First-principles data

When an O atom (in C2H8NOSn; bonded to H and Sn) of the adsorbed product of the step (O)2Sn(NMe2)2* + H2O → (O)2Sn(NMe2)(OH)* + HNMe2 (earlier: Sn(NMe2)4 binds at O-H and loses NMe2 as HNMe2, then the grafted group loses NMe2 as HNMe2 to another O-H) on hydroxylated rutile SnO$_{2}$(110) (OH_t 4.7 nm⁻², OH_br 4.7 nm⁻²) (coverage 0.78 per nm²) is calculated with HSE06 ΔSCF on r²SCAN+rVV10 geometries (remark: its lab check passed, but had no case like this; one NMe2 had taken a further hydrogen beforehand, which the equation doesn't show; the product may have lower forms), the O 1s core-level binding energy (CLBE, from the surface's pre-adsorption vacuum level, aligned to one measured peak) is 537.05 eV and the O 1s core-level shift with respect to the substrate line is 1.01 eV.
We ran PBEsol ΔSCF on r²SCAN+rVV10 geometries on an O atom (in Cl2HHfO; bonded to H and Hf, and to Ga of the surface; donating an H bond to O) of the adsorbed product of the step O-HfCl3* + H2O → O-HfCl2(OH)* + HCl (earlier: HfCl4 binds at O-H and loses Cl as HCl) on a-InGaZnO$_{4}$ with OH coverage of 6.9 nm⁻² (coverage 0.86 per nm²) (remark: its lab check passed, but had no case like this; one small patch, and a learned potential made the glass; the surface is metastable, as it has a lower form; the product may have lower forms) and found that its O 1s core-level binding energy (CLBE, from the surface's pre-adsorption vacuum level, aligned to one measured peak) is 535.87 eV and its O 1s core-level shift with respect to the substrate line is 1.22 eV.
When a surface O atom (bonded to Al, and to Hf of the adsorbate; level with the adsorbate-free surface's top heavy atom) beside reacted Hf(NMe2)4 (split into C6H18HfN3 (on O) and C2H7N (with H from the slab, with no bond to the surface)) on AlN(10$\bar{1}$0) with coadsorbed OH and H, one on each first-layer Al and N atom, respectively (coverage 1.08 per nm²) is calculated with HSE06 ΔSCF on r²SCAN+rVV10 geometries (remark: its lab check passed, but had no case like this; the surface is metastable, as it has a lower form; other products may be lower), the O 1s core-level binding energy (CLBE, from the surface's pre-adsorption vacuum level, aligned to one measured peak) is 534.03 eV.
When a surface O atom (bonded to H and 2 Al, and to Al of the adsorbate; donating 2 H bonds to O; 0.1 Å below the adsorbate-free surface's top heavy atom) beside the adsorbed product of the step O-AlMe(OiPr)* + O3 → O-AlMe(OCMe2-OOOH)* (earlier: AlMe2(OiPr) monomer binds at O-H and loses Me as CH4) on hydroxylated α-Al$_{2}$O$_{3}$(0001) termination with 15.3 μ-OH/nm² (coverage 0.73 per nm²) is calculated with PBEsol ΔSCF on r²SCAN+rVV10 geometries (remark: its lab check passed, but had no case like this; the product may have lower forms), the O 1s core-level binding energy (CLBE, from the surface's pre-adsorption vacuum level, aligned to one measured peak) is 535.88 eV and the O 1s core-level shift with respect to the substrate line is 1.54 eV.
When a surface O atom (bonded to 2 Ga, and to Zn of the adsorbate; 0.1 Å below the adsorbate-free surface's top heavy atom) beside reacted ZnEt2 (split into C2H5Zn (on Ga and O) and C2H5 (on Ga)) on bare β-Ga$_{2}$O$_{3}$ (010) surface (coverage 0.73 per nm²) is calculated with HSE06 ΔSCF on r²SCAN+rVV10 geometries (remark: its lab check passed, but had no case like this; the surface is metastable, as it has a lower form; other products may be lower), the O 1s core-level binding energy (CLBE, from the surface's pre-adsorption vacuum level, aligned to one measured peak) is 536.43 eV and the O 1s core-level shift with respect to the substrate line is 0.14 eV.
We ran LAK ΔSCF on r²SCAN geometries on an added O atom (bonded to 1 Hf at 1.97 Å and 3 Ti at 2.01 to 2.09 Å; 0.9 Å outside the electrode's outer plane) at interstitial O (0.9 Å outside the electrode's outer plane) in a stack of TiN(111)/HfO$_{2}$(001)/TiN(111) heterostructure with HfO$_{2}$ in the monoclinic phase (remark: atoms' shifts narrowly missed their lab check; one small model of the interface; the oxide's binding energies are probably too high) and found that its Fermi-level-referenced O 1s binding energy (calibrated with one measured line) is 531.19 eV.
When an O atom (bonded to C and Si, and to Ta of the surface) of intact adsorbed SiMe3(OMe) on TaN(100) (cubic, clean, distorted) (coverage 0.65 per nm²) is calculated with RPBE ΔSCF on r²SCAN+rVV10 geometries (remark: its lab check passed, but had no case like this; the thin slab distorts; the surface is metastable, as it has a lower form; the slab is probably too thin, so it may be 0.4 eV off; at best metastable, as a reacted form is lower; the hole is probably overscreened in this small cell), the O 1s BE (vs. E$_{F}$, one-point calibration to experiment) is 534.02 eV.
When a surface O atom (bonded to 2 Hf, and to Zr of the adsorbate; 0.2 Å below the adsorbate-free surface's top heavy atom) beside intact adsorbed ZrCl4 on fluorinated (001) surface of monoclinic HfO$_{2}$ with a bridging F coverage of 7.6 nm⁻² (coverage 0.95 per nm²) is calculated with PBEsol ΔSCF on r²SCAN+rVV10 geometries (remark: its lab check passed, but had no case like this; one of several forms of this termination; the surface is metastable, as it has a lower form), the O 1s core-level binding energy (CLBE, from the surface's pre-adsorption vacuum level, aligned to one measured peak) is 536.56 eV and the O 1s core-level shift with respect to the substrate line is 0.04 eV.
We ran r²SCAN ΔSCF on an O atom (bonded to 3 Mo at 2.07 to 2.18 Å; 3.3 Å from the defect's centre; 1.3 Å outside the electrode's outer plane) at Ti on Al's site (2.3 Å into the amorphous Al2O3 from the electrode's outer plane) in a stack of sandwich of non-crystalline Al$_{2}$O$_{3}$ between molybdenum (110) slabs enriched in oxygen by 6.2 atoms per nm² (remark: atoms' shifts narrowly missed their lab check; one small model of the interface; the stack has a lower, rebuilt form; includes a wider rearrangement of the stack; atoms move off their sites; the oxide's binding energies are probably too high) and found that its Fermi-level-referenced O 1s binding energy (calibrated with one measured line) is 530.38 eV.
When a surface O atom (bonded to 3 Cu, and to Si of the adsorbate; 0.1 Å above the adsorbate-free surface's top heavy atom) beside reacted SiH2I2 (split into H2ISi (on Cu and O) and I (on Cu)) on clean Cu$_{2}$O(111) (coverage 0.81 per nm²) is calculated with HSE06 ΔSCF on r²SCAN+rVV10 geometries (remark: its lab check passed, but had no case like this; another termination may be more stable; the surface is metastable, as it has a lower form; includes a rearrangement of the slab; other products may be lower), the O 1s core-level binding energy (CLBE, from the surface's pre-adsorption vacuum level, aligned to one measured peak) is 537.14 eV and the O 1s core-level shift with respect to the substrate line is 1.47 eV.
When an O atom (in HO2; bonded to O, and to Si of the surface) of reacted O2 (turned into HO2 (with H from the slab, on Si)) on α-cristobalite SiO$_{2}$(101) slab with Si-H coverage of 4.9/nm² (coverage 0.61 per nm²) is calculated with r²SCAN ΔSCF on r²SCAN+rVV10 geometries (remark: its lab check passed, but had no case like this; other products may be lower; less sure, as electrons probably drifted into a level that the hole pulls down), the O 1s core-level binding energy (CLBE, from the surface's pre-adsorption vacuum level, aligned to one measured peak) is 538.98 eV, the O 1s core-level shift with respect to the substrate line is 1.25 eV and the ΔBE_final(O 1s) vs. substrate peak is 0.06 eV.
When an O atom (in C3CoNO4; bonded to C; O-C 1.17 Å) of reacted Co(CO)3(NO) (split into C2CoNO3 (on Ir) and CO (on Ir and O)) on O-covered Ir(111) (0.25 ML, fcc sites, 2×2) (coverage 0.98 per nm²) is calculated with RPBE ΔSCF on r²SCAN+rVV10 geometries (remark: its lab check passed, but had no case like this; other products may be lower), the O 1s BE (vs. E$_{F}$, one-point calibration to experiment) is 531.01 eV.
When a surface O atom (bonded to 2 Ta; 1.9 Å below the adsorbate-free surface's top heavy atom) beside the adsorbed product of the step O-Ti(NMe2)3* + H2O → O-Ti(NMe2)2(OH)* + HNMe2 (earlier: Ti(NMe2)4 binds at O-H and loses NMe2 as HNMe2) on a-Ta$_{2}$O$_{5}$ with OH coverage of 4.7 nm⁻² (coverage 0.79 per nm²) is calculated with HSE06 ΔSCF on r²SCAN+rVV10 geometries (remark: its lab check passed, but had no case like this; one small patch, and a learned potential made the glass; the surface is metastable, as it has a lower form; the product may have lower forms), the O 1s core-level binding energy (CLBE, from the surface's pre-adsorption vacuum level, aligned to one measured peak) is 534.99 eV and the O 1s core-level shift with respect to the substrate line is -0.33 eV.
We ran r²SCAN ΔSCF on r²SCAN+rVV10 geometries on a surface O atom (bonded to O and 5 La; 3.5 Å below the adsorbate-free surface's top heavy atom) beside reacted ClF3 (split into ClF2 (on La) and F (on La)) on hydroxylated (0001) slab of hexagonal La$_{2}$O$_{3}$ (OH coverage: 10.0 nm⁻²) (coverage 0.83 per nm²) (remark: its lab check passed, but had no case like this; one of several forms of this termination; the surface is metastable, as it has a lower form; other products may be lower; a little less sure, as it converged slowly) and found that its O 1s core-level binding energy (CLBE, from the surface's pre-adsorption vacuum level, aligned to one measured peak) is 535.14 eV.
We ran PBEsol ΔSCF on r²SCAN+rVV10 geometries on a surface O atom (bonded to H and 3 Y; 0.6 Å below the adsorbate-free surface's top heavy atom) beside reacted HCOOH (split into CHO2 (on Y) and H (on O)) on surface-hydroxylated bixbyite-structured Y$_{2}$O$_{3}$(111) bearing 3.1 bridge-bonded OH per nm² (coverage 0.52 per nm²) (remark: its lab check passed, but had no case like this; other products may be lower) and found that its O 1s core-level binding energy (CLBE, from the surface's pre-adsorption vacuum level, aligned to one measured peak) is 535.77 eV and its O 1s core-level shift with respect to the substrate line is 2.62 eV.
We ran PBEsol ΔSCF on r²SCAN+rVV10 geometries on an O atom (in C6H5CoO; bonded to C) of the adsorbed product of the step CoCp(CO)2 → Co(C5H5)(CO)* + CO* on pristine platinum (111) substrate (coverage 0.94 per nm²) (remark: its lab check passed, but had no case like this; not fully relaxed in its magnetic state; the product may have lower forms) and found that its O 1s BE (vs. E$_{F}$, one-point calibration to experiment) is 531.15 eV.